gaseous GeCl3(NHMe)⁻, doublet, anion of: trichloro(methylamino)germane; ωB97X-D3(BJ); maximum Cl-Ge-N angle 104 degrees